Simulation summary

## Al3 Sc1 (Pm-3m), substitutional Mo on the Sc sublattice at an anti-phase boundary on (111), displacement vector 1/2[1-10], relative to its bulk site
RPBE on rescaled r2SCAN geometries (VASP) results
remark: not checked against measurements; the reference site may not be converged
E_seg (1.2 Å from the fault midplane, coordinated by 11 Al + 1 Sc): -0.720 eV
E_seg (3.5 Å from the fault midplane, coordinated by 12 Al): -0.163 eV

## Al1 N1 (F-43m), Na interstitial at the (111) ISF, charge state +1, relative to its most stable bulk site on the lower-energy side of the polar fault
r2SCAN (VASP) results
remark: not checked against measurements; uncertain by about 0.02 eV from the potential step across the fault
relative energy of the site coordinated by 4 Al and 6 N atoms, 11.0 Å from the fault centre towards the cation-terminated face: 0.003 eV
relative energy of the site coordinated by 4 N, 11.6 Å from the fault centre towards the cation-terminated face: 0.091 eV
site energy E_site for a position adjacent to 4 N and offset 13.6 Å from the middle of the fault toward the anion-polar face: 0.605 eV

## Ir (Fm-3m), solute Si on the (111) surface, unreconstructed, with the B step (close-packed, with a triangular microfacet), on the vicinal (332) surface with terraces 12.5 Å wide, one Si per 8.1 Å of step, relative to Si in place of a top-layer Ir atom in the terrace's middle
RPBE on rescaled PBEsol geometries results
remark: not checked against measurements
site energy for substitution of a step-edge Ir atom: -0.75 eV
E_site (solute adatom attached to the step, μ_Ir = E_bulk per atom): -0.65 eV
site energy of the solute adsorbed on the terrace, with a bulk reservoir for the extra iridium atom: -0.15 eV

## C (Fd-3m), selenium replacing carbon at the intrinsic stacking fault on the (111) plane, charge state 0, relative to its bulk site
PBEsol on rescaled r2SCAN geometries (VASP) results
remark: not checked against measurements; a lower structure may be missing
site energy at 0.3 Å from the fault center (hexagonal stacking): -0.663 eV
site energy at 1.8 Å from the fault center (hexagonal stacking): -0.333 eV

## W (Im-3m), indium as a solute on the (110) face, one In solute per 8.2 Å of ledge, unreconstructed vicinal (5 4 -1) face with ledges along [1-11] and terraces 11.6 Å across, energy zero taken as In embedded mid-terrace in the top layer, replacing one W
RPBE on rescaled PBEsol geometries results
remark: not checked against measurements
site energy for substitution of a step-edge W atom: -0.24 eV
site energy for substitution of a top-layer W atom at the foot of the step: 1.45 eV
E_site (solute adatom attached to the step, μ_W = E_bulk per atom): -0.38 eV
site energy of the solute adsorbed on the terrace, with a bulk reservoir for the extra tungsten atom: 0.23 eV